First-principles data

rev-vdW-DF2 gives cyclo[CH(Si)CHCHCHCH] on Ni-terminated δ-Ni$_{2}$Si(100) (axes b < a < c) a closest Si(ads)–Ni(surf) contact of 2.30 angstrom, a d$_{min}$(Si_ads-Si_surf) of 2.59 angstrom, a closest C(ads)–Ni(surf) contact of 2.10 angstrom, a r(Si–C) within the adsorbate of 1.97 angstrom and a longest C-C bond length in the adsorbate of 1.52 angstrom.